the reaction Si2H6* + Br* → SiH3SiH2* + HBr* on Si-terminated TaSi2(10-12) was studied in RPBE//rev-vdW-DF2 (remark: not checked against measurements; an adsorbate has partly split), where its reaction energy E<sub>rxn</sub>, non-interacting separate adsorbates equals 0.92 eV. Within DFT-r2SCAN, an O atom (bonded to 1 In, 1 Ga and 2 Zn; 3.06 Å from the defect) at an O vacancy (charge +2; the missing O was bonded to 1 In, 2 Ga and 1 Zn; nearest metals Ga at 2.1 Å, Ga at 2.2 Å, In at 2.7 Å, Ga at 3.0 Å and Zn at 3.1 Å) in amorphous InGaZnO_x (In/Ga/Zn molar ratio 2/1/1) (remark: such values missed their lab check; a learned potential made the glass; includes a lasting rearrangement of the glass) is found to have a nuclear quadrupole coupling constant C_Q of ¹⁷O of -3.24 MHz and a η<sub>Q</sub> of 0.08. the fcc Cu(111) / R-3m CaSi2(11-20) junction (listed from the bottom up, matched at 12:1 surface cells, strained by up to 1.4%, each crystal's close-packed rows turned from the last one's by 1°) was studied in DFT-r2SCAN (remark: an idealized interface), where its interfacial layer separation between the bottom Cu and the top CaSi<sub>2</sub> equals 1.94 Å, its interfacial Cu-Si bond length (shortest), lower Cu and upper CaSi<sub>2</sub> equals 2.27 Å and its interfacial Cu-Ca bond length (shortest), lower Cu and upper CaSi<sub>2</sub> equals 2.70 Å. perovskite PbSnO3 (stress-free, space group R3c, pseudocubic axes a ≤ b ≤ c) was studied in DFT (LDA) (remark: not checked against measurements), where its average cation–anion–cation bond angle between linked octahedra equals 159.6 deg and its largest departure of a unit-cell angle from 90° equals 0.2 deg. The reaction TiCl4 → TiCl3* + Cl* at a full inhibitor layer of acetic acid (bound by AcOH → C2H3O2* + ½ H2; 5.6 per nm²), less one molecule per cell, on bare TiN(100) (1.78 nm² cell) was studied in rev-vdW-DF2//r2SCAN+rVV10 (remark: not checked against measurements; from a constrained structure, not a true saddle), where its E<sub>TS</sub> − E(separated reactants) equals -0.84 eV, its surface reaction barrier starting from the adsorbed state equals 0.52 eV and its transition-state energy difference between the inhibited and uninhibited surfaces (inhibited − uninhibited, each at its best site) equals 1.77 eV. Within PBEsol (partly with r2SCAN force constants) + T-matrix and Boltzmann transport, a boron substitutional on carbon in 4H-SiC (space group P6<sub>3</sub>mc) (4H polytype, quasi-cubic C site, q = 0, spin moment 1 μ<sub>B</sub>, defect density 1e20 cm⁻³, isotropic average) (remark: the same calculation in r2SCAN missed its lab check; leaves out scattering by the defect's spin or reorientation; rough, as its electronic state depends on the k-points; the force constants are rough; sensitive to a small gap between the defect's levels) is found to have a thermal conductivity (lattice part, 200 K) of 386 W/(m·K), a thermal conductivity (lattice part, 400 K) of 169 W/(m·K) and a thermal conductivity (lattice part, 600 K) of 113 W/(m·K). O atoms dispersed at random in the lattice interstices of Al3 Ti1 (space group I4/mmm) (D0_22 phase, defect concentration 6.2 per 100 lattice sites) was studied in DFT-PBEsol, where its typical nearest-neighbor distance d(O–O) equals 3.01 Å, its typical interatomic distance from oxygen to the closest titanium atom equals 2.10 Å, its typical interatomic distance from oxygen to the closest aluminum atom equals 1.82 Å, its typical nearest-neighbor distance d(Ti–Ti) equals 3.78 Å, its typical interatomic distance from titanium to the closest aluminum atom equals 2.68 Å and its typical nearest-neighbor distance d(Al–Al) equals 2.70 Å. Within rev-vdW-DF2, an overlayer of CHC on Si-terminated CoSi<sub>2</sub>(111) (periodic surface cell of 1.12 square nanometres) (remark: the surface itself rearranges; lies above a mixture of thinner and denser layers in rev-vdW-DF2) is found to have a φ (coverage 10.8 nm⁻²) of 3.66 eV and a mean atoms-in-molecules (Bader) net charge per adsorbate at 10.8 per square nanometre of -1.49 e.